crystal & case & functional & remark & nearest-neighbor distance from the molecule's N to surface Hf [Å] & nearest-neighbor distance from the molecule's H to surface O [Å] & net QTAIM (Bader) charge of the adsorbed species [e] \\
\hline
a-HfO2 (6.7 OH/nm²) & FC6H4NH2 adsorbed, surface cell area 1.19 nm² & r²SCAN+rVV10 & one patch of a glass that a learned potential made & 2.46 & 1.94 & 0.04 \\